Computed values

Calculations on cristobalite-type boron arsenate with r2SCAN with the gap of HSE06, with independent particles yield a maximum principal index of refraction at λ = 450 nm of 1.71.
With r²SCAN, we obtain for Sr2ZnS3 [#62] a κL along the highest-κ direction at 300 K (r2SCAN, BTE) of 3.01 W/(m·K).
Calculations on TlNbO4 [#13] with r²SCAN yield a total magnetic moment per atom of 0.0 μB/atom.
Calculations on Ag5B3 [#140] with r²SCAN yield a total magnetic moment per atom of 0.0 μB/atom.
Calculations on LiCa3In [#63] with r²SCAN yield a ρ of 2.53 g cm⁻³, a decomposition energy ΔEd (compound minus competing phases) of 21 meV per atom, a cohesive energy of the solid of 2.34 eV per atom and a Fermi-level density of states of 0.61 per eV per atom.
With r2SCAN+rVV10, we obtain for LiAuS [#70] a total magnetic moment per atom of 0.0 μB/atom.
Calculations on InGeO3 [P-31m] with DD-RSH-CAM with spin-orbit coupling yield a calculated band gap of 4.5 eV.
Calculations on CuMn2(PO4)3 [#2] with HSE yield a calculated band gap of 2.3 eV.
Calculations on Li3ScBr6 (lithium scandium bromide) [#5] with HSE yield a volume per atom of 26 A^3/atom.
Calculations on BaPb2Bi2(1 1 0) surface [#139] with r2SCAN+rVV10 yield a workfunction of 3.5 eV.
With GGA-PBEsol, we obtain for La3Ni2Ge2 [#71] a volume per atom of 23 A^3/atom.
With r²SCAN, we obtain for Cu2HgIn2S5 [Cm] a ρ of 5.39 g cm⁻³, a decomposition energy ΔEd (compound minus competing phases) of 13 meV per atom and a cohesive energy of the solid of 3.33 eV per atom.